With r2SCAN+U with independent particles and G0W0's gap, we obtain for orthorhombic FeYCaO4 (Cmc2_1) (gap: G0W0, wavelength: 193, thickness: 500) a spread in the absorption edge across light polarizations of 0.42 eV, an optical absorption coefficient α at 193 nm of 33.35 per μm, a theoretical maximum solar cell efficiency for a film 500 nm thick of 5.2 % and a high-frequency dielectric constant ε∞ in the independent-particle approximation of 4.45.